DFT results

Q: What does hybrid DFT (HSE06) give for W substituting for Ti in TiNi2ZnAl4 [C2/m] (1 in 4)?
A: The electronic density of states near the Fermi level (within about 0.4 eV) is 0.240 states/eV per atom.